Relaxed structures from a DFT study of Cd on Si's site in SiC (P63mc); 4H polytype, on the hexagonal site of Si

They can include metastable forms, forms that only their symmetry keeps from distorting, and reference structures, such as a clean host or a free molecule. Many lattices were held, and may come from another functional. Learned potentials proposed many of the starting structures, and made any amorphous part.

A supercell with the defect (80 C, 1 Cd and 79 Si atoms, charge +1, net moment 3 μB), relaxed in HSE06:
160
Lattice="-6.1558 10.6622 0 7.6948 -2.6655 -10.0772 -12.3116 -5.3311 0" pbc="T T T"
Si -4.618 -2.669 -10.075
Si 6.155 -0.003 -10.075
Si 4.617 2.665 -10.075
C -1.541 2.397 -8.287
C -3.311 5.465 -8.287
C 0.24 5.471 -8.288
C -6.158 -5.33 -8.186
C -3.081 -5.324 -8.19
C -7.693 -2.665 -8.185
C -4.621 -2.674 -8.187
C -1.543 -2.667 -8.189
C 4.618 -2.662 -8.184
C 1.518 -2.647 -8.195
C -9.195 0.008 -8.191
C -6.146 0 -8.188
C -3.089 -0.032 -8.192
C 0.005 -0.027 -8.195
C 3.079 0.001 -8.186
C -10.747 2.694 -8.191
C -7.691 2.669 -8.189
C -4.618 2.664 -8.188
C 1.542 2.665 -8.184
C -6.191 5.337 -8.194
Si -4.615 -6.202 -7.555
Si -6.159 -3.558 -7.556
Si -3.082 -3.552 -7.557
Si -0.011 -3.553 -7.557
Si -7.675 -0.891 -7.555
Si -4.625 -0.906 -7.556
Si -1.542 -0.898 -7.556
Si 1.546 -0.884 -7.551
Si 4.617 -0.881 -7.554
Si -3.111 1.733 -7.551
Si -9.223 1.783 -7.557
Si -6.159 1.774 -7.558
Si 3.084 1.775 -7.555
Si -7.714 4.442 -7.557
Si -4.672 4.436 -7.552
Cd -1.537 4.443 -7.563
Si 1.594 4.438 -7.551
Si 0.022 7.159 -7.551
Si 0.03 1.742 -7.548
Si -3.093 7.154 -7.548
C -7.697 -6.22 -5.661
C -9.236 -3.554 -5.663
C -6.159 -3.556 -5.663
C -3.079 -3.553 -5.663
C -10.768 -0.886 -5.661
C -7.692 -0.889 -5.663
C -4.619 -0.892 -5.663
C -1.54 -0.889 -5.663
C 1.539 -0.888 -5.661
C -12.31 1.78 -5.661
C -9.232 1.778 -5.663
C -6.155 1.777 -5.665
C -3.081 1.771 -5.659
C 0 1.774 -5.66
C -10.774 4.446 -5.662
C -7.699 4.443 -5.663
C -4.624 4.443 -5.66
C -6.158 7.109 -5.663
C -3.081 7.111 -5.66
C -1.54 4.442 -5.379
Si -9.233 -5.33 -5.037
Si -6.157 -5.33 -5.039
Si -10.77 -2.665 -5.035
Si -7.696 -2.666 -5.042
Si -4.619 -2.668 -5.042
Si -1.541 -2.666 -5.042
Si -12.274 0.022 -5.001
Si -9.224 0.004 -5.037
Si -6.154 0.002 -5.042
Si -3.08 -0.008 -5.037
Si 0 -0.004 -5.038
Si -1.54 2.623 -4.999
Si -13.85 2.67 -5.034
Si -10.767 2.671 -5.04
Si -7.692 2.667 -5.043
Si -4.62 2.665 -5.035
Si -9.235 5.334 -5.041
Si -6.164 5.334 -5.038
Si -3.115 5.352 -5
Si -4.622 8 -5.038
C -7.7 -2.668 -3.156
C -4.62 -2.667 -3.152
C -6.154 0.003 -3.156
C 0.001 0.003 -3.152
C -10.774 2.663 -3.154
C -7.69 2.664 -3.156
C -12.314 5.329 -3.151
C -9.235 5.329 -3.152
C -7.693 7.997 -3.151
C -4.614 7.995 -3.151
C -9.234 -5.332 -3.149
C -10.774 -2.665 -3.149
C -12.301 0.005 -3.117
C -9.231 0.001 -3.15
C -3.078 -0.002 -3.148
C -1.54 2.65 -3.115
C -13.849 2.664 -3.148
C -4.616 2.665 -3.147
C -6.157 5.331 -3.148
C -3.09 5.337 -3.116
Si -10.77 -4.442 -2.521
Si -7.694 -4.442 -2.522
Si -12.308 -1.78 -2.509
Si -9.233 -1.776 -2.522
Si -6.165 -1.773 -2.541
Si -3.079 -1.777 -2.529
Si -13.85 0.893 -2.508
Si -10.759 0.894 -2.508
Si -7.692 0.889 -2.525
Si -4.616 0.887 -2.52
Si -1.538 0.874 -2.506
Si -9.231 3.546 -2.54
Si -15.386 3.556 -2.52
Si -12.309 3.554 -2.521
Si -6.155 3.554 -2.52
Si -3.082 3.551 -2.507
Si -10.776 6.217 -2.53
Si -7.694 6.218 -2.529
Si -4.628 6.227 -2.506
Si -6.146 8.89 -2.536
C -6.178 -1.765 -0.652
C -9.233 3.528 -0.651
C -10.767 -4.437 -0.626
C -12.312 -1.779 -0.617
C -9.238 -1.775 -0.627
C -13.849 0.889 -0.616
C -10.77 0.885 -0.618
C -7.695 0.888 -0.629
C -4.616 0.888 -0.622
C -1.537 0.883 -0.613
C -15.381 3.556 -0.625
C -12.307 3.553 -0.623
C -6.155 3.554 -0.622
C -3.078 3.553 -0.615
C -13.848 6.221 -0.625
C -10.774 6.218 -0.63
C -7.693 6.219 -0.628
C -4.619 6.223 -0.612
C -9.233 8.886 -0.629
C -6.13 8.9 -0.649
Si -9.235 5.306 -0.057
Si -10.794 8.007 -0.058
Si -7.673 8.008 -0.058
Si -12.303 -5.325 -0.004
Si -10.774 -2.664 -0.001
Si -7.704 -2.665 -0.009
Si -9.232 -0.002 -0.002
Si -6.16 0.003 -0.011
Si -3.079 0 -0.001
Si -16.918 2.669 -0.005
Si -13.846 2.665 0
Si -10.775 2.658 -0.005
Si -7.693 2.659 -0.012
Si -4.617 2.664 0
Si -15.387 5.332 -0.004
Si -12.314 5.329 -0.005
Si -6.155 5.329 -0.001

A supercell with the defect (80 C, 1 Cd and 79 Si atoms, charge +1, net moment 1 μB), relaxed in HSE06:
160
Lattice="-6.1558 10.6622 0 7.6948 -2.6655 -10.0772 -12.3116 -5.3311 0" pbc="T T T"
Si -4.618 -2.67 -10.076
Si 6.154 -0.003 -10.075
Si 4.616 2.665 -10.075
C -1.546 2.372 -8.307
C -3.31 5.458 -8.289
C 0.234 5.466 -8.282
C -6.158 -5.331 -8.186
C -3.081 -5.323 -8.19
C -7.693 -2.665 -8.185
C -4.622 -2.675 -8.187
C -1.542 -2.668 -8.189
C 4.618 -2.664 -8.184
C 1.518 -2.649 -8.195
C -9.196 0.008 -8.19
C -6.147 0 -8.188
C -3.09 -0.036 -8.193
C 0.003 -0.028 -8.198
C 3.079 0.001 -8.186
C -10.748 2.696 -8.19
C -7.691 2.669 -8.189
C -4.619 2.664 -8.189
C 1.543 2.666 -8.184
C -6.189 5.337 -8.194
Si -4.615 -6.203 -7.555
Si -6.159 -3.559 -7.556
Si -3.082 -3.553 -7.557
Si -0.01 -3.554 -7.555
Si -7.677 -0.891 -7.555
Si -4.627 -0.908 -7.556
Si -1.544 -0.9 -7.555
Si 4.617 -0.884 -7.554
Si -3.115 1.729 -7.552
Si -9.225 1.783 -7.556
Si -6.16 1.773 -7.558
Si 3.085 1.775 -7.555
Si -7.714 4.441 -7.557
Cd -1.534 4.433 -7.558
Si 0.025 7.153 -7.551
Si 1.548 -0.885 -7.55
Si 0.035 1.744 -7.547
Si -4.671 4.434 -7.549
Si 1.592 4.441 -7.548
Si -3.09 7.15 -7.545
C -7.697 -6.22 -5.661
C -9.236 -3.554 -5.662
C -6.159 -3.556 -5.663
C -3.079 -3.553 -5.664
C -10.769 -0.885 -5.658
C -7.692 -0.889 -5.662
C -4.618 -0.892 -5.663
C -1.54 -0.889 -5.663
C 1.538 -0.887 -5.661
C -12.309 1.78 -5.66
C -9.232 1.778 -5.663
C -6.154 1.777 -5.666
C -3.08 1.773 -5.662
C -0.001 1.776 -5.662
C -10.774 4.446 -5.662
C -7.698 4.443 -5.664
C -4.621 4.445 -5.659
C -6.157 7.109 -5.663
C -3.081 7.111 -5.659
C -1.537 4.451 -5.4
Si -9.233 -5.329 -5.036
Si -6.157 -5.33 -5.04
Si -10.77 -2.663 -5.035
Si -7.695 -2.666 -5.042
Si -4.619 -2.668 -5.043
Si -1.541 -2.666 -5.042
Si -12.283 0.02 -4.998
Si -9.225 0.004 -5.037
Si -6.153 0.002 -5.043
Si -3.08 -0.006 -5.038
Si -0.001 -0.003 -5.039
Si -1.54 2.635 -5.004
Si -13.849 2.669 -5.035
Si -10.768 2.67 -5.041
Si -7.691 2.666 -5.044
Si -4.619 2.666 -5.035
Si -9.235 5.333 -5.042
Si -6.162 5.334 -5.037
Si -3.105 5.349 -4.998
Si -4.621 8 -5.037
C -7.7 -2.668 -3.155
C -4.619 -2.667 -3.153
C -6.153 0.003 -3.156
C 0 0.004 -3.152
C -10.774 2.662 -3.155
C -7.689 2.663 -3.158
C -12.314 5.328 -3.152
C -9.234 5.329 -3.153
C -7.693 7.997 -3.151
C -4.615 7.996 -3.15
C -9.234 -5.332 -3.149
C -10.774 -2.665 -3.149
C -12.298 0.007 -3.114
C -9.23 0 -3.149
C -3.078 -0.002 -3.149
C -13.85 2.663 -3.148
C -4.615 2.665 -3.147
C -1.54 2.653 -3.119
C -6.157 5.331 -3.148
C -3.092 5.339 -3.114
Si -10.77 -4.441 -2.521
Si -7.695 -4.443 -2.523
Si -12.308 -1.778 -2.509
Si -9.234 -1.776 -2.522
Si -6.164 -1.774 -2.541
Si -3.079 -1.777 -2.53
Si -13.849 0.892 -2.508
Si -10.76 0.893 -2.507
Si -7.691 0.887 -2.526
Si -4.616 0.888 -2.521
Si -1.538 0.877 -2.508
Si -9.231 3.543 -2.545
Si -15.387 3.555 -2.52
Si -12.309 3.553 -2.522
Si -6.155 3.554 -2.521
Si -3.081 3.553 -2.508
Si -10.776 6.217 -2.533
Si -7.694 6.218 -2.53
Si -4.627 6.227 -2.505
Si -6.147 8.891 -2.535
C -6.177 -1.766 -0.65
C -9.232 3.522 -0.657
C -10.767 -4.438 -0.626
C -12.313 -1.78 -0.617
C -9.237 -1.776 -0.626
C -13.849 0.889 -0.615
C -10.77 0.883 -0.617
C -7.694 0.885 -0.63
C -4.615 0.887 -0.622
C -1.537 0.883 -0.614
C -15.381 3.555 -0.624
C -12.307 3.552 -0.624
C -6.154 3.554 -0.623
C -3.078 3.553 -0.615
C -13.848 6.22 -0.625
C -10.774 6.216 -0.632
C -7.693 6.217 -0.63
C -4.62 6.223 -0.611
C -9.233 8.886 -0.629
C -6.131 8.899 -0.647
Si -9.235 5.302 -0.068
Si -10.79 8.003 -0.059
Si -7.676 8.006 -0.053
Si -12.304 -5.325 -0.002
Si -10.774 -2.665 -0.001
Si -7.704 -2.666 -0.009
Si -9.232 -0.003 -0.002
Si -6.159 0.003 -0.012
Si -3.078 -0.001 0
Si -16.919 2.669 -0.003
Si -13.847 2.664 -0.001
Si -10.775 2.656 -0.007
Si -7.692 2.658 -0.015
Si -4.617 2.664 0
Si -15.388 5.331 -0.004
Si -12.314 5.327 -0.006
Si -6.155 5.329 -0.001
